Calculated properties

trigonal MgCdZnS$_3$ (P3m1)
functional: MACE-MPA-0 (machine-learned potential)
Hill-averaged shear modulus G$_H$: 21.51 GPa
Hill Young's modulus E$_H$: 58.64 GPa
elastic stiffness coefficient c$_{11}$: 99.41 GPa
elastic stiffness coefficient c$_{12}$: 64.57 GPa
elastic stiffness coefficient c$_{13}$: 46.83 GPa
elastic stiffness coefficient c$_{33}$: 129.0 GPa

trigonal Co$_3$Pd (P-3m1)
functional: PET-OMat-S (machine-learned potential)
Hill-averaged shear modulus G$_H$: 77.35 GPa
Hill Young's modulus E$_H$: 202.5 GPa
elastic stiffness coefficient c$_{11}$: 299.9 GPa
elastic stiffness coefficient c$_{12}$: 136.3 GPa
elastic stiffness coefficient c$_{13}$: 103.8 GPa
elastic stiffness coefficient c$_{33}$: 302.7 GPa

hexagonal La$_4$P$_2$S$_3$ (P-6m2)
functional: MACE-MPA-0 (machine-learned potential)
Hill-averaged shear modulus G$_H$: 19.47 GPa
Hill Young's modulus E$_H$: 52.10 GPa
elastic stiffness coefficient c$_{11}$: 83.97 GPa
elastic stiffness coefficient c$_{12}$: 48.84 GPa
elastic stiffness coefficient c$_{13}$: 29.39 GPa
elastic stiffness coefficient c$_{33}$: 99.04 GPa

ScInO3 (R-3)
functional: MACE-MPA-0 (machine-learned potential)
Hill-averaged shear modulus G$_H$: 57.46 GPa
Hill Young's modulus E$_H$: 148.8 GPa
elastic stiffness coefficient c$_{11}$: 250.7 GPa
elastic stiffness coefficient c$_{12}$: 105.4 GPa
elastic stiffness coefficient c$_{13}$: 65.31 GPa
elastic stiffness coefficient c$_{33}$: 157.1 GPa